First-principles data

Formula	Space group	Case	Functional	Remark	Isotropic hyperfine parameter a for ²⁷Al [MHz]	²⁷Al dipolar hyperfine coupling b (A∥ = a_iso + 2b) [MHz]
wurtzite AlN	P63mc	Si on Al's site next to a vacancy of Al, charge +1, spin 3/2, about C1 symmetry, nucleus: Al with 4 N at 1.87 to 1.92 Å, 5.05 Å from the atom with the most spin	r2SCAN on HSE06 geometries	the ground state is unsure; the isotropic part lacks core polarization	-10.4	0.32